First-principles data

MnFeNiGa in F-43m, #216 was studied in PBEsol+DMFT, where its largest lasting moment of a d shell in the paramagnet equals 3.157 μB and its largest instantaneous moment of a d shell equals 3.403 μB.
Within DFT (LDA), Rb2NaNbO4 in I-42m, #121 (remark: doubtful: it includes the strain energy of another functional's geometry) is found to have a formation energy of -2.36 eV per atom.
Within DFT-r2SCAN, Y2AuPd in Fm-3m is found to have a volume of 22.3 Å³ per atom.
CaZn3Al in I4mm was studied in optPBE-vdW, where its formation energy equals -0.26 eV per atom.
Within DFT-HSE06, Cd5ZnTe2S2Se2 in Cm is found to have a formation energy of -0.70 eV per atom.
PdNiGe2Si2 in R-3m was studied in DFT-PBEsol, where its volume equals 15.5 Å³ per atom.
Hg2Ge2Bi3As in C2, #5 was studied in DFT-r2SCAN, where its formation energy equals 0.15 eV per atom.
B3N2As in P3m1, #156 (cell parameters taken from B3N2P) was studied in MACE-MPA-0 (machine-learned potential) (remark: without LO-TO splitting), where its highest zone-center phonon equals 1214 cm⁻¹.
Within EAM (force field), TiMo7 in P4/mmm (-1% biaxial strain in the (001) plane) (remark: without LO-TO splitting) is found to have a highest zone-center phonon of 307 cm⁻¹.
AgAl4 in R-3m, #166 (+2% strain applied along the [11-20] axis) was studied in DFT-PBEsol, where its density of states within about 0.2 eV of the Fermi level equals 0.331 states/eV per atom, its energy relative to the unstrained cell equals 2.613 meV/atom and its uniaxial stress, positive in tension equals 2.336 GPa.
Within SevenNet-0 (machine-learned potential), Nb4VRu in P4/mmm, #123 is found to have a volume of 16.9 Å³ per atom.
NiPt in R-3m, #166 ((10-10) in-plane biaxial strain of +0.75%) was studied in EAM (force field) (remark: without LO-TO splitting), where its highest zone-center phonon equals 250 cm⁻¹.
Pt2Pd2In in Immm, #71 was studied in DFT-PBEsol (remark: without LO-TO splitting), where its highest zone-center phonon equals 198 cm⁻¹.
Within DFT-r2SCAN, In3Ga3P4Sb2 in P3m1 (remark: without LO-TO splitting) is found to have a highest zone-center phonon of 361 cm⁻¹.
Within SCAN+rVV10, La2NiPtSi2 in Pc is found to have a formation energy of -1.03 eV per atom.
Sc6AsPS4 in C2/m, #12 was studied in PET-MAD-S 1.6 (machine-learned potential), where its bulk modulus equals 91 GPa.
Within MACE-MPA-0 (machine-learned potential), MgSb4O8 in P-1, #2 is found to have a shear modulus (Hill average) of 32.68 GPa, a Young's modulus (Hill average) of 85.67 GPa, a Poisson's ratio (Hill average) of 0.311, a longitudinal speed of sound in a polycrystal of 4.673 km/s, a transverse speed of sound in a polycrystal of 2.448 km/s and an elastic Debye temperature of 330.7 K.
Within r²SCAN+rVV10, HfTiSe2Te2 in P3m1 (on the lattice of HfZrSe2Te2) (remark: doubtful: the gap is so narrow that the bands may be crossed or inverted) is found to have a calculated smallest direct gap of 0.169 eV.
PtPdCu2 in Fm-3m, #225 was studied in MACE-MPA-0 (machine-learned potential), where its volume equals 13.8 Å³ per atom.
CoNiSn4 in R-3m was studied in HSE12s, where its lowest optical phonon at the zone centre (negative if imaginary) equals 79.82 cm⁻¹.
Within PET-MAD-S 1.6 (machine-learned potential), Ca2RuIrGaSi in Pmm2, #25 (remark: without LO-TO splitting) is found to have a highest zone-center phonon of 363 cm⁻¹.
Sn3As2Se6 in P-3, #147 was studied in DFT-PBEsol, where its formation energy equals -0.22 eV per atom.
Within DFT-PBEsol, PtSO4 in I-4, #82 is found to have a volume of 12.2 Å³ per atom.
Hg2Ga2S3Se in Cm, #8 was studied in r²SCAN+rVV10, where its volume equals 23.9 Å³ per atom.
Within SevenNet-l3i5 (machine-learned potential), Ta2Co3Cu in R-3m is found to have a bulk modulus of 236 GPa.
Within DFT-r2SCAN, ordered Ge0.9Si0.1 in R3m, #160 (remark: without LO-TO splitting) is found to have a highest zone-center phonon of 398 cm⁻¹.
Within DFT-PBEsol, AuMgCu2 in P4/mmm, #123 is found to have a volume of 14.2 Å³ per atom.
Within DFT-PBEsol, MgCdZn3S5 in R3m, #160 is found to have a lowest optical phonon at the zone centre (negative if imaginary) of 35.48 cm⁻¹, a mean electronic relative permittivity of 5.718, a long-wavelength refractive index (mean over directions) of 2.391 and a birefringence (extraordinary less ordinary index) of -0.002.
RbTaSe2 in P-6m2 was studied in DFT (LDA), where its calculated smallest direct gap equals 1.055 eV.
Within DFT-PBEsol, ordered Al0.75In0.25O in Amm2, #38 is found to have a formation energy of -2.17 eV per atom.
Within DFT-r2SCAN, In3GaAlSb5 in R3m is found to have a lowest optical phonon at the zone centre (negative if imaginary) of 28.22 cm⁻¹, a mean lattice thermal conductivity at 300 K of 11.41 W/(m K), a lattice thermal conductivity across the c axis at 300 K of 13.02 W/(m K), a lattice thermal conductivity along the c axis at 300 K of 8.190 W/(m K) and a mean lattice thermal conductivity at 300 K with a single isotope of each element of 11.52 W/(m K).
CaAl2SiSn in P3m1 was studied in DFT (LDA), where its density of states within about 0.2 eV of the Fermi level equals 0.204 states/eV per atom.